Cadmium at the indium position (Cd$_{\mathrm{In}}$) in InGaO$_{3}$ (space group #161) (12.5% Cd substitution) was studied in DFT-PBEsol, where its total spin moment per cell equals 0.999 μB and its largest local spin magnetic moment μ$_{spin}$ equals 0.097 μB.
A neutral sodium vacancy (V$_{\mathrm{Na}}$) in disodium selenate (space group #70) (28-atom supercell) was studied in DFT-PBEsol, where its total spin moment per cell equals 0.999 μB and its largest local spin magnetic moment μ$_{spin}$ equals 0.083 μB.
Silver at the manganese position (Ag$_{\mathrm{Mn}}$) in manganous sulfide (space group #166) (1 out of 14) was studied in DFT (LDA), where its total spin moment per cell equals 4 μB and its largest local spin magnetic moment μ$_{spin}$ equals 3.845 μB.
Bismuth at the tin position (Bi$_{\mathrm{Sn}}$) (next to 6 S) in Sn$_{4}$S$_{7}$Te (space group #160) (1 out of 8) was studied in DFT-PBEsol (remark: doubtful: the moment doesn't fit the electron count, so bands are partly filled on this k-mesh), where its total spin moment per cell equals 0.511 μB and its largest local spin magnetic moment μ$_{spin}$ equals 0.088 μB.
A neutral zinc vacancy (V$_{\mathrm{Zn}}$) in α-PbO2-type zinc(II) fluoride (24-atom supercell) was studied in r²SCAN+rVV10, where its total spin moment per cell equals 2 μB and its largest local spin magnetic moment μ$_{spin}$ equals 0.144 μB.
Lead at the bismuth position (Pb$_{\mathrm{Bi}}$) (site 2 of 2) in Bi$_{2}$FeAlO$_{6}$ (space group #146) (1 out of 8) was studied in DFT-r2SCAN (remark: not the ground state), where its total spin moment per cell equals 19 μB and its largest local spin magnetic moment μ$_{spin}$ equals 4.095 μB.
Within DFT (LDA), gallium at the zinc position (Ga$_{\mathrm{Zn}}$) (site 1 of 4) in CdZn$_{4}$SSe$_{4}$ (space group #8) (1 out of 12) (remark: doubtful) is found to have a total spin moment per cell of 0.333 μB and a largest local spin magnetic moment μ$_{spin}$ of 0.094 μB.
Within DFT-PBEsol, indium at the germanium position (In$_{\mathrm{Ge}}$) (site 2 of 3) in SnGe$_{3}$Si$_{2}$N$_{8}$ (space group #6) (1 out of 6) is found to have a total spin moment per cell of 0.999 μB and a largest local spin magnetic moment μ$_{spin}$ of 0.161 μB.
Vanadium at the silicon position in willemite-II trisilicon tetranitride (1 out of 12) was studied in DFT-PBEsol, where its total spin moment per cell equals 1 μB and its largest local spin magnetic moment μ$_{spin}$ equals 0.908 μB.
Tin at the arsenic position (Sn$_{\mathrm{As}}$) (site 1 of 3) in Al$_{5}$PAs$_{3}$Sb (space group #160) (1 out of 12) was studied in DFT (LDA) (remark: doubtful), where its total spin moment per cell equals 0.096 μB and its largest local spin magnetic moment μ$_{spin}$ equals 0.030 μB.
Within DFT-r2SCAN, antimony at the silicon position (Sb$_{\mathrm{Si}}$) in orthorhombic magnesium silicon nitride (1 out of 8) is found to have a total spin moment per cell of 1 μB and a largest local spin magnetic moment μ$_{spin}$ of 0.197 μB.
A neutral cadmium vacancy (V$_{\mathrm{Cd}}$) in ZnCdSe$_{2}$ (space group #160) (28-atom supercell) was studied in DFT-PBE (remark: doubtful), where its total spin moment per cell equals 0.001 μB.